Mg2PdGa3 [Pmm2] was studied in PET-OMat-S (machine-learned potential), where its bulk modulus equals 65 GPa.
SrCuNiP2 [I-4m2] was studied in DFT-PBEsol, where its bulk modulus equals 107 GPa.